DFT results

MgP₂S₆Sn, sheet / DFT-LDA / calculated smallest direct gap 2.243 eV
InGaP2 [P3m1] / PBE0 / calculated smallest direct gap 2.165 eV [observed: Ga0.5In0.5P (alloy, F-43m): band gap = 1.9 eV (298 K, direct, random alloy (disordered Ga/In))]
orthorhombic Cd₄SeTe₅Zn₂ [Pmm2, no. 25] / PBE0@PBE / calculated smallest direct gap 2.120 eV
YGaO3 [C2/m] / HSE06@PBE / calculated smallest direct gap 5.094 eV